Simulation summary

[PET-OMat-S (machine-learned potential)] ordered GeS0.5Se0.5 in Cc (remark: doubtful: it includes the strain energy of another functional's geometry): relative energy vs. Pmn21 ordering = -2.063 meV/atom
[PET-MAD-S 1.6 (machine-learned potential)] ordered Ga0.5Al0.5As in Cm, P3m1 ordered phase: relative energy vs. Pmn21 ordering = -0.771 meV/atom
[r2SCAN meta-GGA] ordered SnS0.5Se0.5 in Cm (remark: doubtful: it includes the strain energy of another functional's geometry): relative energy vs. Pmn21 ordering = -0.257 meV/atom